Simulation summary

Formula; Symmetry; Case; Theory; Result
Ca5S4Se; C2/m; (010) surface, 6.0 Å film; HSE06 hybrid DFT; calculated E_g^dir 2.285 eV
MnRh2Al; Fm-3m; (110) surface, 6.3 Å film; DFT (PBEsol); "density of states within about 0.2 eV of the Fermi energy 0.833 states/eV per atom; maximum local spin moment 3.810 Bohr magnetons"